When Li2Cs3SiAs3 in C2/m is calculated with G0W0@r²SCAN, the calculated QP gap at the G0W0 level is 2.30 eV.
We ran G0W0@r²SCAN on YMg3BeB27 in Cm and found that its calculated QP gap at the G0W0 level is 1.63 eV.
We ran G0W0@r²SCAN on beta-PbO in Pbcm (atoms: as cut, against: water) and found that its calculated QP gap at the G0W0 level is 3.11 eV. Experiment gives it a band gap of 2.8 eV (massicot (β), approximate value).
We ran G0W0@r²SCAN on Sn2BaO5 in P-1 and found that its calculated QP gap at the G0W0 level is 4.88 eV.
We ran G0W0@r²SCAN on GaKTe2 in C2/c (against: water) and found that its calculated QP gap at the G0W0 level is 2.68 eV.
When Ta2Hg2O7 in Fd-3m is calculated with G0W0@r²SCAN, the calculated QP gap at the G0W0 level is 2.06 eV. Experiment gives it a band gap of 1.8 eV (n-type electrode).
We ran G0W0@r²SCAN on diniobium pentoxide in Pbam and found that its calculated QP gap at the G0W0 level is 2.96 eV. Experimentally, Nb2O5 (amorphous) has a band gap of 3.4 eV.
When Hg5S5O4 in P1 is calculated with G0W0@r²SCAN, the calculated QP gap at the G0W0 level is 2.77 eV.
When BeHgSe2 in I-42d is calculated with G0W0@r²SCAN, the calculated QP gap at the G0W0 level is 2.13 eV.
We ran G0W0@r²SCAN on calcium silicon nitride in I-42d and found that its calculated QP gap at the G0W0 level is 6.24 eV. As measured, CaSiN2 (orthorhombic, Pbca) has an optical gap of 4.16 eV (approximate value, diffuse reflection spectrum).
We ran G0W0@r²SCAN on NbInO3 in R-3 and found that its calculated QP gap at the G0W0 level is 1.64 eV.
When scandium tellurate in P321 is calculated with G0W0@r²SCAN, the calculated QP gap at the G0W0 level is 5.78 eV.
We ran G0W0@r²SCAN on Mo2TiZrO10 in P-1 and found that its calculated QP gap at the G0W0 level is 3.85 eV.
When Al4Ge3Sb4SiO24 in Pmm2 is calculated with G0W0@r²SCAN, the calculated QP gap at the G0W0 level is 4.88 eV.
We ran G0W0@r²SCAN on AlGa2InO6 in Pna2_1 and found that its calculated QP gap at the G0W0 level is 4.94 eV.
When monoclinic perovskite bismuth scandium oxide is calculated with G0W0@r²SCAN, the calculated QP gap at the G0W0 level is 4.18 eV.
We ran G0W0@r²SCAN on rubidium orthoborate in P2_1/c and found that its calculated QP gap at the G0W0 level is 5.46 eV.
We ran G0W0@r²SCAN on AlBa3O3NHF in P2_12_12_1 and found that its calculated QP gap at the G0W0 level is 5.79 eV.
We ran G0W0@r²SCAN on Ba3SrO8 in Cmmm and found that its calculated QP gap at the G0W0 level is 4.94 eV.
We ran G0W0@r²SCAN on Tc3ReTl2O16 in P-1 and found that its calculated QP gap at the G0W0 level is 3.92 eV.
We ran G0W0@r²SCAN on BeCN2 in I-42d and found that its calculated QP gap at the G0W0 level is 7.26 eV.
We ran G0W0@r²SCAN on TaLi3Cs4As4 in I-42m and found that its calculated QP gap at the G0W0 level is 2.19 eV.
We ran G0W0@r²SCAN on MoBi6O9Cl6 in C2/m and found that its calculated QP gap at the G0W0 level is 2.21 eV.
When HfCdY2Rb4O8 in Cmce is calculated with G0W0@r²SCAN, the calculated QP gap at the G0W0 level is 4.99 eV.